First-principles data

silicon dangling bond with two O back-bonds and one Si back-bond near the SiO₂/Si(110) interface, 1.4 Å into the amorphous SiO2 from interface 1, total charge 0, reaction: Si• + NH3 → Si-NH2 + H; HISS (remark: one path at one site in one model; the released atom ends up bonded, not free; an end point may not be fully relaxed; the path dips below its end; not checked against measurements); energy difference between final and initial states, E_f − Ei: -0.44 eV
4H-SiC, Hᵢ-C_{Si} pair, 4H polytype, charge -1, on the Si site with 4 C at 1.88 to 1.89 Å; r²SCAN (remark: such values missed their lab check); initial-state C 1s core-level binding energy shift relative to the pristine crystal for an atom 0.6 Å from the defect center: 1.14 eV; initial-state C 1s core-level binding-energy shift relative to the perfect crystal, averaged over 3 atoms 1.8 Å from the defect center: 0.24 eV; initial-state C 1s core-level binding energy shift relative to the pristine crystal for an atom 2.1 Å from the defect center: -1.99 eV; initial-state C 1s core-level binding energy shift relative to the pristine crystal for an atom 3.1 Å from the defect center: -0.46 eV; initial-state C 1s core-level binding-energy shift relative to the perfect crystal, averaged over 2 atoms 4.7 Å from the defect center: -0.59 eV
an isolated pair of neutral Mg and Xe atoms, lowest electronic state found; scalar-relativistic r²SCAN; gap from the lowest to the next electron configuration found with the atoms 0.4 Å apart: 0.34 eV; gap from the lowest to the next electron configuration found with the atoms 0.45 Å apart: 0.25 eV; gap from the lowest to the next electron configuration found with the atoms 0.5 Å apart: 0.27 eV; gap from the lowest to the next electron configuration found with the atoms 0.6 Å apart: 0.62 eV; gap from the lowest to the next electron configuration found with the atoms 0.7 Å apart: 0.69 eV; gap from the lowest to the next electron configuration found with the atoms 0.8 Å apart: 0.29 eV
gaseous Sb(SH)3⁻, doublet, anion of: tris(sulfanyl)antimony; ωB97X-D3(BJ); Sb Hirshfeld charge: 0.08 e; least positive Hirshfeld charge on one sulfanyl ligand: -0.44 e; most positive Hirshfeld charge on one sulfanyl ligand: -0.22 e; Sb Hirshfeld spin population: 0.76; lowest Hirshfeld spin population on one sulfanyl ligand: 0.07; highest Hirshfeld spin population on one sulfanyl ligand: 0.09
orthorhombic TiSi₂ [Cmcm], jump of one host Si atom into a neighboring Si vacancy, 2.51 Å jump with fractional vector 0.5, 0, 0.5, from the 4c Si site whose nearest neighbor is Si at 2.51 Å to an equivalent one; RPBE + a wind-force scattering model (remark: the same calculation in r2SCAN missed its lab check; the scattering model may not suit this case; its sign is often wrong in transition metals); wind effective valence times resistivity, K, with the current parallel to the atomic jump (negative sign for a wind force along the electron flow): -139 μΩ cm
a-InGaZnO₄ (cooling rate 3 K/ps), In atom (neighbours O at 2.03, 2.19, 2.24, 2.26, 2.29 and 2.30 Å; nearest metal Zn at 3.21 Å; 2.68 Å from the defect) at interstitial H (charge +1; as a hydroxyl; nearest metals Ga at 2.5 Å, Ga at 2.6 Å, In at 2.6 Å, In at 2.7 Å and In at 2.7 Å); HSE06 on r²SCAN geometries (remark: such values missed their lab check, which had only other elements; a learned potential made the glass); ¹¹⁵In quadrupole coupling C_Q (eQV_zz/h): -222 MHz; quadrupolar asymmetry: 0.80
neutral Li atom interacting with a neutral Au atom in vacuum, lowest electronic state found, head-on collision, by centre-of-mass energy; scalar-relativistic r²SCAN (remark: not checked against measurements); r_min at 1 eV: 1.521 Å; r_min at 3 eV: 1.426 Å; r_min at 10 eV: 1.238 Å; r_min at 30 eV: 1.014 Å; r_min at 100 eV: 0.757 Å; r_min at 300 eV: 0.545 Å
gaseous (tert-butyl)tris(dimethylamido)tin (Sn(tBu)(NMe2)3), C atom (bonded to 3 H and N; one of 6 alike), isolated molecule; HSE06 ΔSCF on r²SCAN+rVV10 geometries; C 1s core-electron binding energy (CEBE) relative to vacuum after calibration to a single measured line: 290.89 eV; C 1s BE shift from C with 4 bonded H neighbors in CH₄ vapor: 0.05 eV
a single Si adatom on Si(111), with one H on each top Si atom; transition-state theory on PBEsol (remark: the same calculation in r2SCAN+rVV10 missed its lab check on barriers; it has partly or wholly broken a bond of the surface; the prefactor is assumed, and may be tenfold off); adatom hop rate per path along the easy diffusion direction at 25 °C: 0.00035 s⁻¹; adatom hop rate per path along the easy diffusion direction at 100 °C: 0.82 s⁻¹; adatom hop rate per path along the easy diffusion direction at 250 °C: 6000 s⁻¹; adatom hop rate per path along the easy diffusion direction at 400 °C: 900000 s⁻¹
the gas-phase silylation Cu(acac)2 + SiH4 → Cu(SiH3)(acac) + Hacac, Hacac: acetylacetone (enol), acac: acetylacetonate; PBE0-D3(BJ)//ωB97X-D3(BJ) (remark: not checked against measurements); enthalpy of reaction at 298 K: 111.4 kJ mol⁻¹
H at 7.9 atoms per nm² sandwiched by CsCl-type RuAl(110) on either side, listed from the bottom up, close-packed rows parallel; r²SCAN (remark: an idealized interface); mean net atomic charge of interlayer H (Bader analysis): -0.50 e; minimum H-Al distance: 1.85 Å; minimum H-Ru distance: 1.66 Å
amorphous mixed oxide of indium, gallium and zinc in the atomic proportions 4:2:3, In atom (bonded to 5 O; to 6 O without the defect; 2.46 Å from the defect) at an O vacancy (charge +2; the missing O was bonded to 2 In and 2 Zn; nearest metals Zn at 2.3 Å, In at 2.5 Å, Zn at 2.6 Å, In at 3.1 Å and In at 3.3 Å); HSE06 on r²SCAN geometries (remark: such values missed their lab check, which had only other elements; a learned potential made the glass); ¹¹⁵In quadrupole coupling C_Q (eQV_zz/h): 346 MHz
the reaction CHCHCHCCHCH* → CHCHCCH* + C2H2* on Ru(10-11); rev-vdW-DF2 (remark: this method missed its lab check); Ea from the adsorbed reactant: 0.69 eV
a-Si₃N₄ with 4.3 NH₂/nm² and 4.3 NH/nm², reaction N-H* + MoCl5 → N-MoCl4* + HCl at a full inhibitor layer of 2,2,6,6-tetramethyl-3,5-heptanedione (enol) (bound by Hthd + NH2* → C11H19O2* + NH3; 1.7 per nm²), less one molecule per cell,, 1.16 nm² cell, gas at 10 Pa; transition-state theory on optB88-vdW//r²SCAN+rVV10 (remark: not checked against measurements; an unconfirmed saddle; its edge-sharing tetrahedra may be unusually reactive; one patch of a glass that a learned potential made; the adsorbed precursor is ionized, so this holds only at about one per cell; the reference layer relaxed to a lower form; the slab has a lower form; with estimated vibrations); log10(net TOF / s⁻¹) at 250 °C, without competing reactions: 4.1; log10(net TOF / s⁻¹) at 400 °C, without competing reactions: 4.1; log10(net TOF / s⁻¹) at 550 °C, without competing reactions: 3.8
alpha-quartz SiO₂, point defect C_{Si}, net spin 1 μB at charge +1 and 0 μB at charge 0; r²SCAN (remark: one vibration describes it poorly; from an extrapolated curve; such barriers missed their lab check, and real ones can be far lower); ΔEb for e⁻ capture (Marcus), initial charge state +1: 2.21 eV; classical h⁺ capture barrier (CCD curve crossing, q_initial = 0): 0.77 eV; Marcus barrier for hole capture in charge state 0: 0.50 eV
amorphous In-Ga-Zn oxide (In:Ga:Zn = 4:1:1), O atom (neighbours Ga at 1.88 Å (which has 4 O), In at 2.22 Å (6 O), Zn at 2.28 Å (5 O), In at 2.35 Å (6 O)), defect-free, quenched sample 3; LAK ΔSCF on r²SCAN geometries (remark: not checked against measurements; a learned potential made the glass); ΔEB(O 1s) with respect to the pristine-film O average: 0.02 eV
BI₃(ads) → BI₂(ads) + I(ads) on the Cu(111) surface; rev-vdW-DF2; d(B–I) at the transition state for the bond being cleaved: 2.58 Å; imaginary frequency of the transition state (magnitude, rigid slab): 29 cm⁻¹; net Bader charge of the adsorbate at the transition state: -0.41 e; ΔE_ZPE‡ for the forward reaction: -0.01 eV
Hf₀.₅Zr₀.₅O₂ + 6.25 at.% Co (cation basis), orthorhombic Pbca, antipolar, with 3.12% of O sites empty to balance the dopant charge, stress-free, one quasi-random Hf15Zr15Co2O62 cell; HSE06 on r²SCAN+rVV10 geometries (remark: not checked against measurements); relative energy (polar Pca2_1 phase = 0): -7.5 meV per formula unit
solid Ir(C12H21Si)(C2H4)2 (C12H21Si has SMILES Cc1c(C)c([Si](C)(C)C)[c-](C)c1C), molecular crystal, space group P-1, 2 formula units per primitive cell, hypothetical packing copied from the Rh analogue; r²SCAN+rVV10//rev-vdW-DF2 (remark: the same calculation in rev-vdW-DF2 missed its lab check on differences between like compounds); static energy of sublimation ΔE_sub, phonons and molecular vibrations excluded: 119.4 kJ mol⁻¹; approximate solid-to-gas enthalpy change at 298 K (static energy change − 2RT): 114.4 kJ mol⁻¹
polar orthorhombic (Pca21) HfO₂ with Ca on 3.12% of the cation sites and compensating vacancies on 1.56% of the O sites, (111) film at -3% biaxial strain, one quasi-random Hf31CaO63 cell, lowest unconstrained path found for polarization reversal in 32 formula units; HSE06 on r²SCAN+rVV10 geometries (remark: not checked against measurements; the path passes a structure below both polar states); switching barrier Eb: 24.3 meV per formula unit
wurtzite AlN with Be on 16.7% of the cation sites and Si on 16.7% of the cation sites, stress-free, one quasi-random Al32Be8Si8N48 cell; r²SCAN (remark: the same calculation in r2SCAN+rVV10 missed its lab check); electromechanical coupling coefficient k_t²: 4.1 %
polar orthorhombic (Pca21) HfO₂ with Lu on 6.25% of the cation sites and compensating vacancies on 1.56% of the O sites, stress-free, one quasi-random Hf30Lu2O63 cell, single domain, axis 1 the long one and 3 along the polarization as counted from fluorite; GGA-PBEsol (remark: not checked against measurements); 33 component of the piezoelectric strain tensor d: -1.9 pm/V; 31 component of the piezoelectric strain tensor d: -2.1 pm/V; 32 component of the piezoelectric strain tensor d: -1.9 pm/V; 15 component of the piezoelectric strain tensor d: -2.2 pm/V; 24 component of the piezoelectric strain tensor d: 7.6 pm/V; d33,f of a substrate-clamped film along the c axis: -3.18 pm/V
baddeleyite (ZrO₂), point defect Ga_{Zr}, charge -1, no free-carrier scattering, 1e20 defects/cm³; HSE06 (partly with r²SCAN force constants) + T-matrix and Boltzmann transport (remark: the same calculation in r2SCAN missed its lab check on dopants that give free carriers; the defect's scattering is probably a little low; the host's anharmonic force constants fit less well than usual); defect contribution to the mean phonon scattering rate at 1.5 THz: 1.9 ns⁻¹; defect contribution to the mean phonon scattering rate at 2 THz: 7.5 ns⁻¹; defect contribution to the mean phonon scattering rate at 3 THz: 84 ns⁻¹; defect contribution to the mean phonon scattering rate at 4 THz: 94 ns⁻¹; defect contribution to the mean phonon scattering rate at 6 THz: 80 ns⁻¹; defect contribution to the mean phonon scattering rate at 8 THz: 110 ns⁻¹
fluorinated monoclinic HfO2(001), with 7.6 bridging F per nm², etch step HCl(g) → Cl (on 1 Hf) + H (on 1 O) (HCl splitting its H-Cl bond, starting over Hf and O), 1.06 nm² cell; ωB97M-V//r²SCAN+rVV10 (remark: not checked against measurements; the surface is metastable, as it has a lower form); ΔE from the separated reactants to the product: -1.47 eV